r²SCAN+rVV10 run on Al7InN8 in Cm finished: net magnetic moment μ = 0.00 μ_B/atom
r2SCAN meta-GGA run on testibiopalladite (PdSbTe) finished: net magnetic moment μ = 0.00 μ_B/atom
DFT (PBEsol) run on Ta11CrN12 in R32 (remark: the magnetic order is undecided) finished: net magnetic moment μ = 0.01 μ_B/atom
r2SCAN meta-GGA run on Co21Mn2B6 in Fm-3m finished: net magnetic moment μ = 1.25 μ_B/atom
HSEsol run on MoAl31Sb8As24 in Cm (remark: the magnetic order is undecided) finished: net magnetic moment μ = 0.05 μ_B/atom
HSEsol run on orthorhombic CaTiO3 in Pnma finished: net magnetic moment μ = 0.00 μ_B/atom
HSE06 hybrid DFT run on TiGd2O5 in Pnma (remark: the magnetic order is undecided) finished: net magnetic moment μ = 0.00 μ_B/atom
HSE06 hybrid DFT run on MgC2 in P42/mnm finished: net magnetic moment μ = 0.00 μ_B/atom
r²SCANh run on Sn4MgCa23O32 in Cmmm finished: net magnetic moment μ = 0.00 μ_B/atom
r²SCAN+U run on Sr8Fe8O23 in I4/mmm (remark: the magnetic order is undecided) finished: net magnetic moment μ = 0.67 μ_B/atom
r²SCAN+U run on Li4NiFe3P4O16 in Pm finished: net magnetic moment μ = 0.07 μ_B/atom
r2SCAN meta-GGA run on GaAlN2 in Pna21 finished: net magnetic moment μ = 0.00 μ_B/atom
B3LYP run on ScAg8La7O16 in R-3m finished: net magnetic moment μ = 0.00 μ_B/atom
r²SCAN+rVV10 run on ZrNa2S3 in C2/m finished: net magnetic moment μ = 0.00 μ_B/atom
HSE06+D3 run on SiSe in Cmc21 finished: net magnetic moment μ = 0.00 μ_B/atom
rev-vdW-DF2 run on InSiS3 in P-31m finished: net magnetic moment μ = 0.00 μ_B/atom
r²SCAN+rVV10 run on Cd3Mg2Se5 in I-4m2 finished: net magnetic moment μ = 0.00 μ_B/atom
r2SCAN meta-GGA run on Zn4MgO5 in P3m1 finished: net magnetic moment μ = 0.00 μ_B/atom
r2SCAN meta-GGA run on PtCdF6 in R-3 finished: net magnetic moment μ = 0.00 μ_B/atom
r2SCAN meta-GGA run on MgB2C2 in Cmce finished: net magnetic moment μ = 0.00 μ_B/atom
r²SCAN+rVV10 run on calcite-type gallium borate finished: net magnetic moment μ = 0.00 μ_B/atom
r2SCAN meta-GGA run on Nb5Sb4 in I4/m finished: net magnetic moment μ = 0.00 μ_B/atom
r2SCAN meta-GGA run on Y5N in R-3m finished: net magnetic moment μ = 0.10 μ_B/atom
r²SCAN+U run on iron antimonate in Cmmm finished: net magnetic moment μ = 0.00 μ_B/atom
HSE06 hybrid DFT run on Zn2CdS3 in Cc finished: net magnetic moment μ = 0.00 μ_B/atom
r²SCAN+rVV10 run on Bi2Se in P-3m1 finished: net magnetic moment μ = 0.00 μ_B/atom
r2SCAN meta-GGA run on HfTbN2 in R-3m (remark: 4f moments left out) finished: net magnetic moment μ = 0.00 μ_B/atom
r²SCAN+rVV10 run on thallium tetrafluoroborate in Pnma finished: net magnetic moment μ = 0.00 μ_B/atom
r2SCAN meta-GGA run on AuCu3-type In3Y in Pm-3m finished: net magnetic moment μ = 0.00 μ_B/atom
r2SCAN meta-GGA run on Ni5Fe4 in I4/mmm finished: net magnetic moment μ = 1.73 μ_B/atom
r²SCANh run on BeZnO2 in I-42d finished: net magnetic moment μ = 0.00 μ_B/atom
r2SCAN meta-GGA run on Tb6PdSe5 in C2/m (remark: 4f moments left out) finished: net magnetic moment μ = 0.00 μ_B/atom